Simulation summary

According to HSE06-D3(BJ)//r2SCAN+rVV10, the reaction O-H* + InCp → O-In* + CpH (first ligand exchange) on hydroxylated β-Ga2O3(010), with 5.8 terminal OH and 5.8 bridging OH per nm² (1.37 nm² cell) (remark: not checked against measurements) has an adsorption energy before reaction, E(adsorbed) − E(separated) of -0.72 eV, a reaction energy after desorption of the gaseous product, relative to the separated reactants of -0.50 eV, a reaction energy ΔE, separated reactants → separated products, at the most favorable site found of -0.56 eV, an energy of reaction from isolated reactants to adsorbed products, before any product desorbs of -0.96 eV and an energy required to desorb the gaseous product of 0.46 eV.
At the ωB97M-V//r2SCAN+rVV10 level, the reaction PH3(g) + H* → PH2* + H2(g) (exchange with a surface group; the two bonds swap partners) at a surface Ge atom on H-terminated Ge(110) (in-plane supercell area 1.36 nm²) (remark: not checked against measurements) shows an adsorption energy before reaction, E(adsorbed) − E(separated) of -0.18 eV, a reaction energy after desorption of the gaseous product, relative to the separated reactants of -0.24 eV, an energy of reaction from isolated reactants to adsorbed products, before any product desorbs of -0.28 eV and an energy required to desorb the gaseous product of 0.05 eV.
According to rev-vdW-DF2//r2SCAN+rVV10, the ligand transfer F* + Zn(CH3)2 → CH3* + ZnF(CH3), which hands CH3 to a top Zn atom (originally bonded to 4 F and 1 O) on fluorinated wurtzite ZnO(10-10), with 11.9 F per nm² (1.34 nm² cell) (remark: not checked against measurements; the surface is metastable, as it has a lower form) has an E_ads of the reactant prior to reaction (more negative = stronger binding) of -0.36 eV and a ΔE (separated reactants → separated products, most stable surface structure found) of 0.14 eV.
At the RPBE//r2SCAN+rVV10 level, the etch step (*N)2(*NH)Si(NH2) + HF(g) → (*N)2SiF(NH2)···*NH2 (HF adding across the Si-N back bond (to *NH)) on β-Si3N4(0001) with 6.0 × 10^14 cm⁻² NH2 and 6.0 × 10^14 cm⁻² NH (1.50 nm² slab cell) (remark: not checked against measurements) shows an E_ads of the reactant prior to reaction (more negative = stronger binding) of -0.50 eV and an energy of reaction, separated reactants to product of 0.87 eV.
At the HSE06-D3(BJ)//r2SCAN+rVV10 level, the reaction H2(g) + F* → H* + HF(g) (exchange with a surface group; the two bonds swap partners) at a surface Si atom on F-covered Si(001)-2×1 (2.36 nm² cell) (remark: not checked against measurements) shows an adsorption energy before reaction, E(adsorbed) − E(separated) of -0.08 eV, a reaction energy after desorption of the gaseous product, relative to the separated reactants of 0.75 eV, an energy of reaction from isolated reactants to adsorbed products, before any product desorbs of 0.44 eV and an energy required to desorb the gaseous product of 0.30 eV.
At the rev-vdW-DF2//r2SCAN+rVV10 level, the reaction SiH2Cl2(g) → SiH2Cl* + Cl* (dissociative adsorption; SiH2Cl goes to the Ge atom and Cl to the Si atom) at two neighbouring rebonded atoms at a step's foot (bare Si and bare Ge) on otherwise H-passivated Si(001)-2×1 surface with rebonded SB steps (in-plane supercell area 4.73 nm²) (remark: not checked against measurements) shows an adsorption energy before reaction, E(adsorbed) − E(separated) of -0.66 eV and a product energy referenced to the separated reactants of -2.30 eV.
According to rev-vdW-DF2//r2SCAN+rVV10, the etch step (*O)SiF3 + CF2(g) → SiF3-CF2-*O (CF2 inserting into the Si-O back bond; once the site has reacted with 2 HF) on a-SiO2, surface OH number density = 4.1 per nm² (Si site, starting bonds (Å): F 1.56, F 1.57, F 1.57, O 1.60, cell 1.45 nm²) (remark: not checked against measurements; one patch of a glass that a learned potential made; one site of one small amorphous model; the surface is metastable, as it has a lower form) has an E_ads of the reactant prior to reaction (more negative = stronger binding) of -0.37 eV, an energy of reaction, separated reactants to product of -0.86 eV and an energy change of reaction from isolated reactants to product, best site found of -0.94 eV.
According to rev-vdW-DF2//r2SCAN+rVV10, the reaction O-Hf(OMe)3* + H2O → O-Hf(OH)(OMe)2* + MeOH (co-reactant's ligand exchange; following O-H* + Hf(OMe)4 → O-Hf(OMe)3* + MeOH; the grafted Hf is bonded to two O of the surface) on hydroxylated monoclinic HfO2(-111) with 2.3×10¹⁴ cm⁻² terminal and 2.3×10¹⁴ cm⁻² bridging OH groups (in-plane supercell area 1.31 nm²) (remark: not checked against measurements) has an adsorption energy before reaction, E(adsorbed) − E(separated) of -1.17 eV, a reaction energy after desorption of the gaseous product, relative to the separated reactants of 0.14 eV, an energy of reaction from isolated reactants to adsorbed products, before any product desorbs of -0.41 eV and an energy required to desorb the gaseous product of 0.55 eV.
At the rev-vdW-DF2//r2SCAN+rVV10 level, the etch step *NH + HF(g) → F (on 1 Al) + *NH-H (HF splitting its H-F bond; once the site has reacted with 1 HF) on AlN(10-10) at zero adsorbate coverage (0.93 nm² slab cell) (remark: not checked against measurements) shows an E_ads of the reactant prior to reaction (more negative = stronger binding) of -1.33 eV and an energy of reaction, separated reactants to product of -2.43 eV.
At the rev-vdW-DF2//r2SCAN+rVV10 level, the ligand transfer O* + SF4 → O-SF3* + F*, which hands F to a top W atom (originally bonded to 5 O) on clean m-WO3(001) (1.08 nm² slab cell) (remark: not checked against measurements) shows an E_ads of the reactant prior to reaction (more negative = stronger binding) of -0.76 eV, an energy of reaction, separated reactants to product of -0.16 eV and an energy change of reaction from isolated reactants to product, best site found of -0.22 eV.
According to rev-vdW-DF2//r2SCAN+rVV10, the reaction Mo(CO)6 → Mo(CO)5* + CO* (dissociative adsorption) on Pt(111) clean surface (in-plane supercell area 1.07 nm²) (remark: not checked against measurements; its electronic state is in doubt) has an adsorption energy before reaction, E(adsorbed) − E(separated) of -2.25 eV, a product energy referenced to the separated reactants of -3.13 eV and a product energy referenced to the separated reactants, at the energetically preferred site found of -3.34 eV.
According to rev-vdW-DF2//r2SCAN+rVV10, the reaction Si-H* + MoO2Cl2 → Si-MoO2Cl* + HCl (ligand exchange on a hydrogen-ended surface) on 4H-SiC(0001), with one H on each top Si atom (in-plane supercell area 0.98 nm²) (remark: not checked against measurements; on the hexagonally stacked one of this polytype's two terraces) has an adsorption energy before reaction, E(adsorbed) − E(separated) of -0.24 eV and a reaction energy ΔE, separated reactants → separated products, at the most favorable site found of 1.26 eV.
At the rev-vdW-DF2//r2SCAN+rVV10 level, the reaction GaCl3(g) + NH2* → NH(GaCl2)* + HCl(g) (exchange with a surface group; the two bonds swap partners) at a surface Ga atom on (0001) surface of GaN, hydrogen-terminated away from the reaction site (three-quarters of the surface atoms H-terminated, an adjacent Ga among them, A = 1.05 nm² per cell) (remark: not checked against measurements; the surface rearranged as it relaxed) shows an adsorption energy before reaction, E(adsorbed) − E(separated) of -2.16 eV, a reaction energy after desorption of the gaseous product, relative to the separated reactants of -0.21 eV, an energy of reaction from isolated reactants to adsorbed products, before any product desorbs of -0.55 eV and an energy required to desorb the gaseous product of 0.34 eV.
At the rev-vdW-DF2//r2SCAN+rVV10 level, the ligand transfer F* + TiCl4 → Cl* + TiFCl3, which hands Cl to a top Sn atom (originally bonded to 6 F) on SnF4 surface with (001) orientation (1.65 nm² slab cell) (remark: not checked against measurements) shows an E_ads of the reactant prior to reaction (more negative = stronger binding) of -0.25 eV, a ΔEr from isolated reactants to desorbed products of -0.54 eV, an energy of reaction from the isolated reactants to the adsorbed products, without desorption of -0.90 eV and an E_des(product) of 0.36 eV.
According to HSE06-D3(BJ)//r2SCAN+rVV10, the reaction O-Ga(NMe2)2* + H2O → O-Ga(NMe2)(OH)* + HNMe2 (co-reactant's ligand exchange; following O-H* + Ga(NMe2)3 → O-Ga(NMe2)2* + HNMe2; the grafted Ga is bonded to one O and one OH of the surface) on non-crystalline InGaZnO4 with 6.9 surface OH per nm² (in-plane supercell area 1.16 nm²) (remark: not checked against measurements; one patch of a glass that a learned potential made) has an adsorption energy before reaction, E(adsorbed) − E(separated) of -0.62 eV, a reaction energy after desorption of the gaseous product, relative to the separated reactants of -0.34 eV, an energy of reaction from isolated reactants to adsorbed products, before any product desorbs of -0.35 eV and an energy required to desorb the gaseous product of 0.01 eV.
At the ωB97M-V//r2SCAN+rVV10 level, the reaction O-H* + SiMe3(NMe2) → O-SiMe3* + HNMe2 (first ligand exchange) on hydroxylated m-ZrO2(-111) with 4.5 bridging OH groups per nm² (in-plane supercell area 1.33 nm²) (remark: not checked against measurements) shows an adsorption energy before reaction, E(adsorbed) − E(separated) of -0.89 eV, a reaction energy after desorption of the gaseous product, relative to the separated reactants of -1.06 eV, an energy of reaction from isolated reactants to adsorbed products, before any product desorbs of -1.54 eV and an energy required to desorb the gaseous product of 0.49 eV.
According to ωB97M-V//r2SCAN+rVV10, the reaction H2(g) → H* + H* (dissociative adsorption) at the two atoms of one dimer (bare As and bare As) on clean GaAs(001)-β2(2×4) (outermost-layer dimer, 2.55 nm² slab cell) (remark: not checked against measurements) has an adsorption energy before reaction, E(adsorbed) − E(separated) of -0.12 eV and a product energy referenced to the separated reactants of 0.99 eV.
At the HSE06-D3(BJ)//r2SCAN+rVV10 level, the reaction O-H* + Hf(NEt2)4 → O-Hf(NEt2)3* + HNEt2 (first ligand exchange) on hydroxylated α-Al2O3(0001) with 15.3 bridging OH/nm² (in-plane supercell area 1.37 nm²) (remark: not checked against measurements) shows an adsorption energy before reaction, E(adsorbed) − E(separated) of -1.36 eV, a reaction energy ΔE, separated reactants → separated products, at the most favorable site found of -2.23 eV and an energy of reaction from isolated reactants to adsorbed products, before any product desorbs of -0.63 eV.
At the RPBE//r2SCAN+rVV10 level, the reaction SiH2Cl2(g) → SiH2Cl* + Cl* (dissociative adsorption) at the two atoms of one dimer (bare Si and bare Si) on Si(001)-(2×1) with spectator H adatoms and a single P atom in the closest equivalent top-layer site without a direct bond to the reaction site (no H on P, 2.36 nm² surface cell) (remark: not checked against measurements) shows an adsorption energy before reaction, E(adsorbed) − E(separated) of 0.11 eV and a product energy referenced to the separated reactants of -1.68 eV.